Computed values

## (100)-oriented Ga$_2$Nb$_3$ surface (P4/mbm), 3.5 Å film
DFT-PBE results
γ$_{surf}$: 2.31 J/m2

## (11$\bar{2}$0)-oriented Al$_2$PAs surface (R3m), 5.9 Å film
PET-OMat-S (machine-learned potential) results
γ$_{surf}$: 0.82 J/m2

## (10$\bar{1}$0)-oriented ZnPd$_2$La surface (P6$_3$/mmc), 11.4 Å film
DFT-PBE results
remark: doubtful: it includes the strain energy of another functional's geometry
γ$_{surf}$: 1.37 J/m2

## (110)-oriented zincblende ZnTe surface, 15.0 Å film
PET-MAD-S 1.6 (machine-learned potential) results
γ$_{surf}$: 0.35 J/m2
measured: surface energy 0.56 J/m² ((110) face, fracture energy, fracture experiments)

## (010)-oriented monoclinic NaOH surface, 5.1 Å film
DFT-r2SCAN results
γ$_{surf}$: 0.57 J/m2

## (010)-oriented PdTiSi$_2$ surface (Pmc2$_1$), 9.5 Å film
DFT (LDA) results
remark: doubtful: it includes the strain energy of another functional's geometry
γ$_{surf}$: 1.80 J/m2

## (010)-oriented Mo$_3$W surface (Cmmm), 11.1 Å film
DFT-PBEsol results
γ$_{surf}$: 3.18 J/m2

## (11$\bar{2}$0)-oriented CaBaF$_4$ surface (R$\bar{3}$m), 6.3 Å film
PW91 results
remark: doubtful: it includes the strain energy of another functional's geometry
γ$_{surf}$: 0.54 J/m2

## (11$\bar{2}$0)-oriented Al$_2$AgNi surface (R$\bar{3}$m), 7.0 Å film
DFT-PBEsol results
γ$_{surf}$: 1.45 J/m2

## GaAlN2 (P4/mmm), (110) surface, 10.3 Å film
BLYP results
remark: doubtful: it includes the strain energy of another functional's geometry
γ$_{surf}$: 0.51 J/m2

## (110)-oriented half-Heusler PtYSb surface, 6.9 Å film
r2SCAN+rVV10 results
γ$_{surf}$: 1.43 J/m2

## (100)-oriented AlSb surface (I$\bar{4}$m2), 8.2 Å film
SevenNet-l3i5 (machine-learned potential) results
γ$_{surf}$: 0.46 J/m2

## (010)-oriented Ba$_2$Ge surface (Pnma), 10.9 Å film
PET-MAD-S 1.6 (machine-learned potential) results
γ$_{surf}$: 0.48 J/m2

## InGaAlAs3 (Cm), (010) surface, 6.2 Å film
DFT-PBEsol results
γ$_{surf}$: 0.71 J/m2

## (110)-oriented sphalerite-type CdSe surface, 4.3 Å film
DFT-PBEsol results
γ$_{surf}$: 0.29 J/m2

## (001)-oriented BaSi surface (Cmcm), 10.4 Å film
DFT-PBE results
γ$_{surf}$: 0.52 J/m2